Calculations on a H-on-C substitution in 4H-SiC (4H polytype, quasi-cubic (k) C site, charge -1, H relaxed off the site) with r2SCAN meta-GGA yield a displacement of H from the lattice site of 0.96 Å.